* 4H-silicon carbide (#186), silver atom occupying a silicon lattice site, Si(h) site, total magnetization 2 μ_B (q = -1) and 1 μ_B (q = -2): DFT (r2SCAN) (remark: the spin is unsure) mass-weighted displacement ΔQ between the charge states (-1/-2) 0.67 amu^½ Å, largest displacement of an atom between the charge states (-1/-2) 0.04 Å
* single gas-phase pair of neutral Fe and Ba atoms, lowest-energy state found, with respect to the isolated atoms: scalar-relativistic Hartree-Fock (remark: not checked against measurements) interaction energy (2.2 Å apart) 4.016 eV
* amorphous Si28B24N54C8H10 cell representing SiBCN with 8 at.% H, reaction Si-C + HBr → Si-Br + H-C of one molecule with one Si-C bond, before reaction, with the molecule adjacent to one 1.93 Å bond selected for low transition-state energy, the Si under attack bound to 3 N and 1 C, the leaving C to 2 B and 2 Si at 95°, 112° and 129° from the bond: r²SCAN+rVV10 (remark: the glass is a bond-switching model) Bader charge of the attacked Si 2.90 e, Bader charge of the leaving C -2.44 e, Bader charge of the molecule's Br -0.22 e, Bader charge of the transferred H 0.22 e
* elementary step PH3* → PH2* + H* at the Co/Si-terminated (100) surface of CoSi: RPBE//rev-vdW-DF2 (remark: not checked against measurements) reaction energy (each species adsorbed separately) 0.27 eV
* polar-face SiO2/4H-SiC interface model 4, Si atom (bonded to 4 C at 1.80 to 1.92 Å; 1.8 Å from the defect's centre; 1.3 Å into the 4H-SiC from the interface at the C face (000-1) of 4H-SiC) at a C dangling bond (backed by three Si) (charge -1; 0.8 Å into the 4H-SiC from the interface at the C face (000-1) of 4H-SiC) in a stack: PBEsol ΔSCF on HSE06 geometries (remark: atoms' shifts narrowly missed their lab check; one small model of the interface; the frozen core made Si's shifts 12% too large in test molecules) core-level Si 2p binding-energy shift (relative to the mean line inside the 4H-SiC without the defect) -0.70 eV, initial-state part of the Si 2p shift (relative to the mean line inside the 4H-SiC without the defect) -0.79 eV, final-state (screening) part of the Si 2p shift (relative to the mean line inside the 4H-SiC without the defect) 0.09 eV
* quartz (silica) (#154), fluorine interstitial complexed with the hydrogen interstitial, charge +1, spin 1/2, about C1 symmetry, nucleus: Si with 4 O at 1.60 to 1.63 Å, 3.06 Å from the atom with the most spin: DD-PBE0 on HSE06 geometries (remark: HSE06, which gave the structure, may spread the hole too far) net spin on the atom (in its Voronoi cell) -0.001 electrons
* reaction Al(CH3CH(CH2)CH3)3F* → Al(CH3CH(CH2)CH3)2F* + CH3CH(CH2)CH3* on Al-terminated γ-TiAl(110): rev-vdW-DF2 Al-C distance in the transition state (breaking bond) 3.09 Å, magnitude of the transition state's imaginary frequency (rigid slab) 48 cm-1, net Bader charge on the adsorbate in the transition state -0.95 e, zero-point correction to the forward barrier 0.00 eV
* HfSi (Pnma), (101) surface, outer planes as cut: Hf/Hf/HfSi/Si at depths of 0.0/0.4/1.5/1.9 Å, axes: 6.9 × 3.8 × 5.2 Å: RPBE//rev-vdW-DF2 (remark: not checked against measurements) surface energy (at mid-range chemical potentials) 2.54 J/m²
* F-covered Ge(100) at 15.6 F atoms/nm², starting from the clean p(2×2) buckled-dimer surface, 1.28 nm² surface cell: HSE06//r²SCAN+rVV10 (remark: a rebuilt layer, which a real surface needn't reach; r2SCAN+rVV10 missed its lab check on level shifts) shift of the vacuum level from the unmodified surface (against the potential deep in the slab) 2.80 eV
* reaction WO2H(g) → WO2(g) + H(g): PBE0-D3(BJ)//ωB97X-D3(BJ) (remark: not checked against measurements) bond dissociation energy at 0 K 3.28 eV
* clean (0001) surface of ruthenium, (cyclopentadienyl)tris(dimethylamido)hafnium adsorbed on a full inhibitor layer of benzenethiol (bound by PhSH → C6H5* + S* + ½ H2; 1.9 per nm²), in-plane cell area 1.57 nm², pressure of the gas 10 Pa: transition-state theory on optB88-vdW//r²SCAN+rVV10 (remark: not checked against measurements; with estimated vibrations) log10 of the equilibrium fractional coverage by the intact molecule, ignoring reactions (250 °C) -5.8
* CNH* → CN* + H* on the Al-terminated θ-CuAl2(001) surface: rev-vdW-DF2 (remark: this method missed its lab check; the surface itself rearranges) activation barrier from the adsorbed reactant 1.01 eV
* AlMe3 adsorbed on bare hexagonal La2O3(0001), molecular adsorbate, areal density 0.83 nm⁻²: r²SCAN+rVV10 (remark: not checked against measurements) adsorption energy (against half a free Al2Me6 molecule) -1.99 eV
* amorphous organosilicate dielectric (SiCOH) containing one -CH3 group per silicon atom (simulated as Si22C22O33H66), reaction Si-CH3 + NH3 → Si-NH2 + CH4 of one molecule with one Si-CH3 bond, one bond chosen as representative, 1.83 Å long, coordination 3 O + 1 C at the attacked Si and 3 H + 1 Si at the leaving C, angles to the bond at that C 110°, 111°, 111°: r²SCAN+rVV10 (remark: this method missed its lab check on reaction energies; the glass is a bond-switching model; the molecule splits at another bond first) free energy of reaction (each gas at 1 bar, with the by-product removed to the gas, 25 °C) -0.69 eV, free energy of reaction (each gas at 1 bar, with the by-product removed to the gas, 400 °C) -0.66 eV, free energy of reaction (each gas at 1 bar, with the by-product removed to the gas, 900 °C) -0.62 eV
* single gas-phase pair of neutral Cr and Os atoms, lowest electronic state found, unrestricted calculation: scalar-relativistic Hartree-Fock (remark: unlike r2SCAN's) net number of unpaired spins (0.45 Å apart) 4
* CF3 adsorbed on hydroxylated α-Al2O3(0001), with 15.3 bridging OH per nm², coverage 0.73 per nm², intact: HSE06-D3//r²SCAN+rVV10 (remark: not checked against measurements) adsorption energy (negative if bound) -0.25 eV
* O vacancy in the vicinity of the a-InGaZn4O7/a-HfO2 interface, at a depth of 1.8 Å in amorphous InGaZn4O7 from interface 1, with 1 Ga, 1 In and 2 Zn nearest neighbors: hybrid DFT (HSE06) (remark: one site in one model; shallow levels aren't counted; a lower structure may be missing) stable charge across the gap of amorphous InGaZn4O7 2 e
* clean (110) surface of tungsten, reaction MoO2Cl2 → MoO2Cl* + Cl* at a full inhibitor layer of butylphosphonic acid (bound by BuPO3H2 → PC4H10O3* + ½ H2; 5.4 per nm²), less one molecule per cell,, 1.48 nm² supercell: optB88-vdW//r²SCAN+rVV10 (remark: not checked against measurements; other bonds change too; the inhibitors move aside, over an unknown barrier; the reference layer relaxed to a lower form) reaction energy (from the separated reactants to the adsorbed products) -2.32 eV
* polar orthorhombic (Pca21) HfO2 with Lu on 6.25% of the cation sites and Nb on 6.25% of the cation sites, stress-free, one quasi-random Hf28Lu2Nb2O64 cell, single domain, axis 1 the long one and 3 along the polarization as counted from fluorite: DFT (r2SCAN) (remark: not checked against measurements) elastic constant C11 368 GPa, elastic constant C22 406 GPa, elastic constant C33 399 GPa, elastic constant C23 130 GPa, elastic constant C13 106 GPa, elastic constant C12 139 GPa
* amorphous mixed oxide of indium, gallium and zinc in the atomic proportions 1:3:6, Ga atom (neighbours O at 1.79, 1.84, 1.88 and 1.90 Å; nearest metal Zn at 2.75 Å; 6.15 Å from the defect) at an O vacancy holding one H (charge 0; as H on metal; the missing O was bonded to 1 Ga and 3 Zn; nearest metals Ga at 1.8 Å, Zn at 1.9 Å, Zn at 2.2 Å, Zn at 2.7 Å and Zn at 3.3 Å): DFT (r2SCAN) (remark: not checked against measurements; a learned potential made the glass; this method's Ga and In couplings were 30 to 70% too small in two measured radicals; the isotropic part lacks core polarization; this form is never the stable one in HSE06) isotropic ⁶⁹Ga hyperfine coupling 55.3 MHz, principal ⁶⁹Ga hyperfine value (smallest in size) 52.3 MHz, principal ⁶⁹Ga hyperfine value (middle in size) 52.9 MHz, principal ⁶⁹Ga hyperfine value (largest in size) 60.7 MHz
* the reaction SiH3F* → SiH2F* + H* on Si-terminated Mo5Si3(110): harmonic transition-state theory on RPBE//rev-vdW-DF2 (remark: the barrier may be too low, as DFT didn't follow the whole path; it probably has a faster way to split) log10 of the forward rate constant in s⁻¹ (200 °C) 12.8, log10 of the forward rate constant in s⁻¹ (300 °C) 12.9, log10 of the forward rate constant in s⁻¹ (400 °C) 12.9, log10 of the backward rate constant in s⁻¹ (300 °C, per site at unit coverages) 6.8, log10 of the reaction probability per collision from the gas (300 °C) 0.0
* beta-silicon nitride, carbon atom occupying a silicon lattice site complexed with an oxygen atom occupying a nitrogen lattice site, charge -2, spin 1/2, on the N site with 3 Si at a mean 1.74 Å, about C1 symmetry, nucleus: Si with 4 N at 1.71 to 1.74 Å, 2.51 Å from the atom with the most spin: PBEsol on HSE06 geometries net spin on the atom (in its Voronoi cell) 0.025 electrons
* Sc-Al compound ScAl (#221), fluorine diffusing interstitially: r²SCAN+rVV10 + harmonic transition-state theory on rescaled r²SCAN geometries and vibrations (remark: not checked against measurements) log10 of the diffusivity in m²/s (100 °C) -21.7, log10 of the diffusivity in m²/s (400 °C) -15.1, log10 of the diffusivity in m²/s (800 °C) -12.1, activation energy of diffusion (Arrhenius slope at 400 °C) 1.09 eV, log10 of the diffusion prefactor D0 in m²/s (400 °C) -6.9
* gas-phase proton-transfer reaction GeCl4 + HCOOH → GeCl3OCHO + HCl: ωB97X-D3(BJ) reaction entropy at 298 K and 1 bar -6.4 J/(mol K), zero-point contribution to the reaction enthalpy -11.3 kJ/mol